rev-vdW-DF2 run on hydroxylated (-111) face of monoclinic-phase HfO2 with singly coordinated OH at 2.3 nm⁻² and bridging OH at 2.3 nm⁻², band of the antisymmetric In-C stretch of CH3 bonded to In (one mode per cell) at the reacting site after the step O-H* + InMe3 → O-InMe2* + CH4, cell area 1.3 nm² (remark: not checked against measurements; the product may have lower forms) finished: infrared intensity I_⊥ (per cell, field perpendicular to the surface plane) = 0.1 km/mol